According to PBEsol+D3(BJ)+SOC, orthorhombic LiAgSe in Cmme, No. 67 (on the lattice of LiAgS) has a calculated minimum direct band gap of 1.985 eV.